Simulation summary

1. Pt2Bi3Sb in R-3: PBEsol compression modulus 101 GPa
2. HfZrSiGeO8 in P2: SevenNet-0 (machine-learned potential) compression modulus 180 GPa